| Compound | System | Theory | Remark | Result |
|---|---|---|---|---|
| dried amorphous SiO₂ surface with strained, exposed Si and a free OH density of 1.4 nm⁻² | C atom (in C6H18MoN3; bonded to 3 H and N; one of 6 alike) of reacted Mo(NMe2)4 (split into C6H18MoN3 (on O) and C2H6N (on Si)), θ = 0.69 nm⁻² | PBEsol ΔSCF on r²SCAN+rVV10 geometries | not checked against measurements; one small patch, and a learned potential made the glass; the surface is metastable, as it has a lower form; other products may be lower | core-level C 1s binding-energy shift (relative to C bonded to 3 H and N in gaseous Mo(NMe2)4) -0.02 eV |
| pristine molybdenum (110) substrate | C atom (bonded to H, 2 C and Hf; one of 5 alike) of intact adsorbed HfCp(NMe2)3, θ = 0.89 nm⁻² | r²SCAN ΔSCF on r²SCAN+rVV10 geometries | not checked against measurements; the hole is probably overscreened in this small cell; a charge-transfer final state, so the main line may lie higher | core-level C 1s binding-energy shift (relative to C bonded to H, 2 C and Hf in gaseous HfCp(NMe2)3, after adding the adsorbate-free surface's work function) 0.04 eV; final-state (screening) part of the C 1s shift (relative to C bonded to H, 2 C and Hf in gaseous HfCp(NMe2)3, after adding the adsorbate-free surface's work function) -1.69 eV |
| 4H-silicon carbide | complex of a fluorine interstitial defect and a fluorine-on-carbon substitution, 4H polytype, charge 0, on the C site with 4 Si at 1.89 Å, atom: C with 4 Si at 1.86 to 1.90 Å, 3.3 Å from the defect | HSE06 ΔSCF on r²SCAN geometries | such values missed their lab check | core-level C 1s binding-energy shift (relative to the same site in the perfect crystal) 0.34 eV; core-level C 1s binding-energy shift (relative to the mean over C's sites in the perfect crystal) 0.31 eV |
| silicon (100) surface (2×1) whose dimers each carry one hydrogen atom and one OH group, with all the groups on the same side of the row | C atom (in C4H8O; bonded to 2 H and 2 C; one of 2 alike) of reacted butanal (inserted into a surface Si-Si bond), θ = 0.85 nm⁻² | HSE06 ΔSCF on r²SCAN+rVV10 geometries | not checked against measurements; other products may be lower | core-level C 1s binding-energy shift (relative to C bonded to 2 H and 2 C in gaseous butanal, 1.52 and 1.52 Å from its heavy neighbours) -1.40 eV |